Within r²SCAN+rVV10, SrNbO3(010) on top of Ru(10-10), fit 2 is found to have a work of separation W_sep of 3.65 J/m^2, a shortest nearest-neighbour distance across the interface of 2.17 angstrom and a ΔΦ (SrNbO3 relative to Ru) of -3.01 eV.
Within r²SCAN with HSE06 band edges, VSi2/ZnTe(110) (remark: this method failed a lab check: a barrier's change between two contacts on one III–V crystal; this method failed a lab check: a barrier's change between two nitrides or other such compounds on Si or Ge) is found to have an n-SBH of 1.01 eV and a p-SBH of 0.950 eV.